SiBrI<sub>2</sub>* dissociation to SiBrI* and I* on C54-phase TiSi<sub>2</sub>(131) with mixed Si/Ti termination (indexed with a < b < c) / harmonic transition-state theory on r²SCAN+rVV10//rev-vdW-DF2 (remark: the same calculation in rev-vdW-DF2 missed its lab check on barriers) / log10 of the forward rate constant in s⁻¹ (200 °C) 12.0 / log10 of the forward rate constant in s⁻¹ (300 °C) 12.1 / log10 of the forward rate constant in s⁻¹ (400 °C) 12.1
wurtzite AlN (0001) slab model (space group P63mc, 2 cation layers, no substrate), 2×2 cell, with 3 × (OH⁻ added on the positive face and H⁺ added on the negative face) per 33 Å² cell, faces named by its polarization as cut / LDA on r²SCAN+rVV10 geometries (remark: not checked against measurements; the film left that phase as it relaxed, and what it became depends on the search; the phase may yet survive in DFT; rough, as the bare film leaves this phase) / energy change from the bare film (per pair of charges put on the faces, taking up H2O, negative if favorable) -2.514 eV
cubic IrAl (space group #221), Ni at the Al position (Ni<sub>Al</sub>) / RPBE + defect scattering theory (remark: not checked against measurements; may not be converged with the cell's size; spin-orbit coupling would change it; it's magnetic in only some functionals) / residual resistivity in the dilute limit 22.8 μΩ cm per at.%
hafnon (hafnium orthosilicate), N at the O position next to a missing O atom (N<sub>O</sub>–v<sub>O</sub>), charge 0, spin 1/2, about Cs symmetry, nucleus: Si with 4 O at 1.63 to 1.65 Å, 5.5 Å from the atom with the most spin / DD-PBE0 on HSE06 geometries (remark: this charge is never the stable one) / net spin on the atom (in its Voronoi cell) 0.003 electrons
uncovered GaN (10-10) crystal face, etch step Br2(g) → Br (on 1 Ga) + Br (on 1 N) (Br2 breaking its Br-Br bond), lateral cell size: 0.99 nm² / transition-state theory on RPBE//r²SCAN+rVV10 (remark: not checked against measurements; a lower path may exist) / log10 of the rate constant of crossing the barrier in s⁻¹ (from the adsorbed state, 25 °C) 8.8 / log10 of the rate constant of crossing the barrier in s⁻¹ (from the adsorbed state, 250 °C) 10.3 / log10 of the rate constant of crossing the barrier in s⁻¹ (from the adsorbed state, 600 °C) 11.1
diamond cubic Si (space group Fd-3m), B on Si's site next to interstitial C, charge 0, spin 1/2, about C2v symmetry, nucleus: Si with 4 Si at 2.34 to 2.36 Å, 4.55 Å from the atom with the most spin, mean of 4 alike / DD-PBE0 on HSE06 geometries (remark: the isotropic part lacks core polarization) / isotropic ²⁹Si hyperfine coupling a -2.99 MHz / axial ²⁹Si hyperfine coupling b (A∥ = a + 2b) -1.16 MHz
the aqueous equilibrium [Co(H2O)6]³⁺ + C3H2O4²⁻ ⇌ [Co(C3H2O4)(H2O)4]⁺ + 2 H2O, ligand, in any protonation state: malonate / ωB97M-V/SMD//B3LYP-D4 with no outer waters (remark: this method missed its lab check; the method's mean absolute error on like measurements is 8.1 log units) / log10 of the binding constant at 25 °C 30.5 / standard Gibbs energy of reaction at 25 °C -174.0 kJ/mol
gas-phase reaction CH3CH(CH3)NC(CH3)NC(CH3)CH3 → CH3C(CH3)NC(CH3)NH + CH3CHCH2 / r²SCAN+rVV10//PBE0-D3(BJ) (remark: not checked against measurements) / reaction enthalpy at 298 K 87.4 kJ/mol
Re(0001) with a terrace Cl coverage of 5.7 nm⁻², etch step *ReCl2 + *Cl → ReCl3(g) (the Re is an adatom, and takes Cl from the terrace), in-plane supercell area: 1.05 nm2 / r²SCAN+rVV10 (remark: not checked against measurements; the open-shell product is less sure) / overall barrier (largest rise from any state to a later one, desorption included) 5.61 eV
dissociative ionization of gas-phase FeH(CO) by electron impact to give Fe(CO)⁺ + H + 2e⁻ / B2GP-PLYP-D3(BJ)//ωB97X-D3(BJ) (remark: not checked against measurements; spin-contaminated) / thermochemical threshold energy at 0 K 9.75 eV
vacancy-compensated Er-doped Pca2₁ Hf<sub>0.5</sub>Zr<sub>0.5</sub>O<sub>2</sub>, Er on 6.25% of cation sites and vacancies on 1.56% of O sites, Hf<sub>15</sub>Zr<sub>15</sub>Er<sub>2</sub>O<sub>63</sub> SQS (one configuration), (001) film, in-plane strain -2% biaxial, single domain, long axis labelled 1, polarization axis labelled 3 with its sense taken from the fluorite parent / GGA-PBEsol (remark: not checked against measurements) / elastic constant C11 420 GPa / elastic constant C22 380 GPa / elastic constant C33 401 GPa / elastic constant C23 145 GPa / elastic constant C13 141 GPa / elastic constant C12 194 GPa
gas-phase dissociative electron attachment e⁻ + GeMe2(NH2) → GeMe2⁻ + NH2 / B2GP-PLYP-D3(BJ)//ωB97X-D3(BJ) (remark: not checked against measurements) / thermochemical threshold energy at 0 K 2.05 eV
Ti(CH<sub>3</sub>CH(CH<sub>2</sub>)CH<sub>3</sub>)F<sub>3</sub>/Al<sub>3</sub>Ti(110) (Al-terminated) / rev-vdW-DF2 / net Bader charge on the adsorbate -1.98 e / work function change on adsorption (one adsorbate per 1.4 nm²) -0.12 eV / highest harmonic wavenumber of the adsorbate 3003 cm-1
Ir(111) with a quarter monolayer of O adsorbed at fcc hollows in a (2×2) pattern, N atom (bonded to 2 C and Si) of intact adsorbed SiMe3(NMe2), θ = 0.98 nm⁻² / PBEsol ΔSCF on r²SCAN+rVV10 geometries (remark: its lab check passed, but had no case like this; at best metastable, as a reacted form is lower) / core-level N 1s binding energy (from the Fermi level, calibrated to one measured line) 398.24 eV
the gas-phase silylation Rh(EtCp)(CO)2 + SiH4 → Rh(SiH3)(CO)2 + EtCpH, EtCpH: 1-ethylcyclopentadiene / ωB97M-V//ωB97X-D3(BJ) (remark: not checked against measurements) / reaction enthalpy at 298 K 126.8 kJ/mol / Gibbs energy of reaction at 100 °C and 1 bar 107.3 kJ/mol / Gibbs energy of reaction at 200 °C and 1 bar 102.0 kJ/mol / Gibbs energy of reaction at 300 °C and 1 bar 96.8 kJ/mol / Gibbs energy of reaction at 400 °C and 1 bar 91.6 kJ/mol
gaseous GaF3, name: gallium trifluoride / ωB97X-D3(BJ) / Hirshfeld charge on the Ga atom 0.83 e / Hirshfeld charge on each F atom -0.28 e
T-phase (P42/nmc) Hf<sub>0.5</sub>Zr<sub>0.5</sub>O<sub>2</sub> (110) film with 7 layers of metal ions and vacuum on both sides, bare slab with cations ordered in alternating Hf and Zr planes, Miller indices for a 3.6 × 3.6 × 5.2 Å cell / r²SCAN+rVV10 (remark: not checked against measurements; the film left that phase as it relaxed, and what it became depends on the search) / mean bond length of O bound to 2 cations (at the face with the higher vacuum level) 2.02 Å / mean Bader charge of O bound to 2 cations (at the face with the higher vacuum level) -1.27 e / mean bond length of O bound to 3 cations (at the face with the higher vacuum level) 2.10 Å / mean Bader charge of O bound to 3 cations (at the face with the higher vacuum level) -1.32 e
β-Si3N4(0001) with 6.0 F and 6.0 NH per nm², etch step (*N)2(*NH)SiF + HF(g) + H2O(g) → (*N)2SiF2···*NH2 + H2O(g) (HF adding across the Si-N back bond (to *NH), with H2O as the proton's relay), 1.50 nm² cell / HSE06-D3(BJ)//r²SCAN+rVV10 (remark: r2SCAN+rVV10 missed its lab check on barriers) / activation barrier (from the adsorbed state) 1.47 eV / transition-state energy (relative to the separated reactants) 0.56 eV / reverse barrier (from the adsorbed products) 0.50 eV
amorphous InGaZnO4 of low density (5.24 g/cm³), Ga atom (with a share of the trapped electrons; neighbours O at 1.87, 1.87 and 1.93 Å; nearest metal Zn at 2.32 Å; 3.42 Å from the defect) at an O vacancy holding one H (charge -1; as H on metal; the missing O was bonded to 1 In and 2 Zn; nearest metals Zn at 1.9 Å, In at 2.4 Å, Zn at 2.8 Å, Ga at 3.2 Å and Ga at 3.4 Å) / r²SCAN (remark: not checked against measurements; a learned potential made the glass; metals trap two of the electrons, and in HSE06 such forms are almost never as stable as charge +1; without the cell's charged background, about 0.2 eV higher per unit of positive charge; with the core hole its sign may differ) / initial-state Ga 1s binding-energy shift (relative to its element's mean in the defect-free film) -0.43 eV / initial-state Ga 1s binding-energy shift (relative to the same atom without the defect) -0.59 eV
amorphous oxide with a metal composition of In:Ga:Zn = 2:1:1, O atom (bonded to 3 In; 2.06 Å from the defect) at interstitial H (charge +1; as a hydroxyl; nearest metals Zn at 2.5 Å, In at 2.6 Å, In at 2.7 Å, In at 2.9 Å and In at 3.2 Å) / LAK on r²SCAN geometries (remark: such values missed their lab check; a learned potential made the glass) / quadrupole coupling C_Q of ¹⁷O 3.37 MHz
methylated amorphous SiO2 (a model of SiOCH), with 2.8 Si-CH3 and 1.4 OH per nm², reaction O-[C4H12NSi]* + Hf(NMe2)4 → O-Hf(NMe2)3* + [C4H12NSi]NMe2 (Hf(NMe2)4 = tetrakis(dimethylamido)hafnium) at a full inhibitor layer of bis(dimethylamino)dimethylsilane (bound by SiMe2(NMe2)2 + H* → SiC4H12N* + C2H7N; 0.7 per nm²), 1.45 nm² cell, gas at 10 Pa / transition-state theory on rev-vdW-DF2//r²SCAN+rVV10 (remark: not checked against measurements; one patch of a glass that a learned potential made; the slab may have a lower form; with estimated vibrations) / log10 of the net rate per site in s⁻¹, ignoring competing reactions (150 °C) -23.6 / log10 of the net rate per site in s⁻¹, ignoring competing reactions (250 °C) -20.1 / log10 of the net rate per site in s⁻¹, ignoring competing reactions (350 °C) -17.7
a Ge dangling bond (backed by two Si and one Ge) near the interface of SiO2 on relaxed Si0.25Ge0.75(001), 0.9 Å into the Si0.25Ge0.75 from interface 1, total charge 0, reaction: Ge-H → bare Ge + H in a nearby bond / HSE (remark: one path at one site in one model; this method missed its lab check) / forward barrier 2.20 eV
amorphous In<sub>2</sub>O<sub>3</sub> (a-In<sub>2</sub>O<sub>3</sub>), O atom (bonded to 4 In; 2.66 Å from the defect) at an O vacancy (charge 0; the missing O was bonded to 4 In; nearest metals In at 1.6 Å, In at 2.1 Å, In at 2.1 Å and In at 2.7 Å) / HSE06 on r²SCAN geometries (remark: such values missed their lab check; a learned potential made the glass; it may ionize in a larger cell) / quadrupole coupling C_Q of ¹⁷O 1.69 MHz
aqueous conversion of [Zn(HO2)3(H2O)2]⁻ (trigonal bipyramidal, singlet, ligand bound by 3 O, protonated at O ×3) to [Zn(HO2)2(H2O2)(OH)]⁻ (tetrahedral, singlet, ligand bound by 2 O and 1 OH, protonated at O ×3 and coordinated O), balanced by liquid water; ligand, in any protonation state: peroxide / r²SCAN-D4/SMD//B3LYP-D4 with no outer waters (remark: not checked against measurements) / standard Gibbs energy change at 25 °C -5.7 kJ/mol